Simulation summary

Crystal; Symmetry; Case; Theory; Remark; Defect formation energy [eV]
Pt₄GaSi; No. 123; V_Si×, 24-atom cell, from the pure elements; DFT-PBEsol; -; 3.8
ordered Mg₀.₁₂₅Cd₀.₇₅Zn₀.₁₂₅Se; No. 119; V_Se× (next to 3 Cd and 1 Mg), 32-atom cell, from the pure elements; WC; doubtful: it includes the strain energy of another functional's geometry; 3.0
Ti₅NbCN₅; No. 156; C_N× (site 5 of 5), 48-atom cell, from the pure elements; DFT (r2SCAN); doubtful: the cells may differ in a second way, such as a distortion that only some of them made, so their differences needn't come from the stated change; 1.5
In2Ga2BAs5; Cm; neutral In-on-As antisite (site 1 of 5), 50-atom cell, from the pure elements; MACE-MPA-0 (machine-learned potential); -; 0.7